First-principles data

Formula & Space group & System & Method & Remark & Result \\
\hline
monoclinic Ag$_{2}$ICl$_{4}$ & C2/m & - & HSE06 & - & calculated E$_{g}$ 0.00 eV \\
monoclinic Mn$_{3}$Ni$_{7}$ & C2/m & - & r2SCAN & the magnetic order is undecided & largest local moment 3.58 μB; magnetisation μ$_{0M}$ 1.59 T; absolute value of the spin polarization at E$_{F}$ 30 %; E(lowest non-FM order) − E(FM) 3 meV per magnetic atom \\
orthorhombic Ba$_{2}$Sb$_{2}$O$_{7}$ & Imma & - & an optimally tuned hybrid (PBE-based) & - & tuned short-range Fock exchange fraction α 26.6 %; Wannier function spread (tuning orbital) 0.98 Å² \\
stephanite (Ag$_{5}$SbS$_{4}$) & - & (112) surface plane & r²SCAN+rVV10 & - & surface energy per unit area 0.53 J m-2 \\